Calculated properties

A neutral Te monovacancy (site 2 of 2) in Ta₂WSe₄Te₂ (P3m1, No. 156) (36-atom host supercell) was studied in BEEF-vdW (remark: doubtful: the cells may differ in a second way, such as a distortion that only some of them made, so their differences needn't come from the stated change), where its density of states within about 0.4 eV of the Fermi energy equals 0.509 states/eV per atom.
Within GGA-PBEsol, Hf₂ZrCoNi₂Al₃ (Amm2, No. 38) is found to have a density of states within about 0.4 eV of the Fermi energy of 0.666 states/eV per atom, a maximum zone-centre vibrational frequency of the computational cell of 340.8 1/cm and an excess enthalpy over a mechanical mixture of P-62m Zr₃CoNi₂Al₃ and P-62m Hf₃CoNi₂Al₃ of 0.092 meV/atom.
A neutral Se-on-Te antisite defect (4-fold site) in BaTeSe (Imm2, No. 44) (36-atom host supercell) was studied in HSE, where its density of states within about 0.4 eV of the Fermi energy equals 0.148 states/eV per atom.
Within HSE, a neutral Mg vacancy in Mg2NiGa8 (P4/mmm) (33-atom cell) is found to have a density of states within about 0.4 eV of the Fermi energy of 0.304 states/eV per atom.